Computed values

The band of the Si-H stretch of SiH bonded to three Si (one mode per cell) at the reacting site before the step BH3(g) + H* → BH2* + H2(g) (at a surface Ge atom next to Si) on H-covered Si(001)-2×1 (2.4 nm² cell) was studied in r2SCAN+rVV10, where its harmonic wavenumber equals 2157 cm⁻¹, its anharmonic wavenumber estimated from a Morse potential equals 2076 cm⁻¹ and its harmonic vibrational frequency upon H-to-D isotopic substitution equals 1552 cm⁻¹.
The band of the O-H stretch of weakly hydrogen-bonded OH bonded to Si (5 modes per cell) on α-quartz SiO2(10-10) with 7.6 vicinal silanols per nm² (cell area 1.3 nm²) was studied in DFT-PBEsol (remark: such values missed their lab check in r2SCAN+rVV10), where its mean harmonic wavenumber weighted by IR intensity equals 3411 cm⁻¹.